First-principles data

Formula, Symmetry, Case, Theory, Remark, Result
Al₄Au₅PtCa₂, "Cmmm, #65", -, PET-OMAD-S (machine-learned potential), -, bulk elastic modulus 104 GPa
SnAl₃Co₄, "P4/mmm, #123", -, PBEsol, -, C33 271.9 GPa; C44 95.76 GPa; ν_VRH 0.284; longitudinal sound speed in the polycrystalline material 6.434 km s⁻¹; polycrystalline transverse sound velocity 3.533 km s⁻¹; Debye temperature (elastic) 510.5 K
NbLuN₂, "P6₃/mmc, #194", -, TM, doubtful: the gap is so narrow that the bands may be crossed or inverted, calculated bandgap 0.02 eV
Pd₂ZrCeSb₂, "P-3m1, #164", -, HSE06, not the ground state, total magnetic moment per atom 0.18 Bohr magnetons per atom
AuPd₂Zr, "I4/mmm, #139", -, PBEsol, -, bulk elastic modulus 189 GPa
L12 Pt3Pb, Pm-3m, -, optB88-vdW, without LO-TO splitting, highest phonon wavenumber at q = 0 (without LO–TO splitting) 144 cm^-1
LaYIn2Sc4Te4, I4mm, -, vdW-DF2, -, calculated bandgap 0.00 eV
WSiC₂, "Pmn2₁, #31", -, LAK, -, calculated bandgap 0.00 eV
Ca2RuGa3, R-3m, -, PBEsol, without LO-TO splitting, highest phonon wavenumber at q = 0 (without LO–TO splitting) 242 cm^-1
ScLuN₂, "Cmmm, #65", -, PBEsol, -, softest optical mode frequency at q = 0 (negative if unstable) 125.7 cm^-1
In₂HfY₂, "Immm, #71", -, PBEsol, -, cell volume per atom 26.1 Å3/atom
Hf3ZrO8, C2/m, -, HSE06, -, softest optical mode frequency at q = 0 (negative if unstable) 87.45 cm^-1
Mn₆N, "P-31m, #162", under biaxial strain of -0.8% in the (0001) plane, HSE06, -, cell volume per atom 9.4 Å3/atom
Ni₆VTa, "Cmmm, #65", "[100] axis strained by +3%, remaining dimensions unchanged", r2SCAN, -, average distance from each atom to its closest neighbor 2.481 Å; shortest center-to-vertex distance in the V coordination polyhedron 2.514 Å; longest V–X distance (X = first-shell neighbor) 2.585 Å
ZnPdSc₂, "Immm, #71", -, LDA, -, mean density of states in a window of roughly ±0.4 eV centred on EF 0.788 states/eV per atom
ZnBiO2I, I4mm, -, r2SCAN, -, mh* (harmonic average over directions) 0.731 m_e